Relaxed structures from a DFT study of the gas-phase ligand exchange WH2F4 + SiH4 → WH3F3 + SiH3F

They can include metastable forms and fragments. Learned potentials proposed many of the starting structures.

The products' complex (4 F, 6 H, 1 Si and 1 W atoms, singlet), relaxed in ωB97X-D3(BJ):
12
pbc="F F F"
W 0.862 0.838 0.553
F -0.219 -1.216 0.052
F -0.359 0.921 1.909
F -0.524 1.222 -0.772
F 2.029 0.327 -0.756
H 1.298 2.453 0.583
H 2.133 1.214 1.608
Si -1.498 -1.328 -0.998
H -1.03 -0.947 -2.34
H 1.738 -0.205 1.57
H -2.601 -0.51 -0.469
H -1.83 -2.769 -0.941
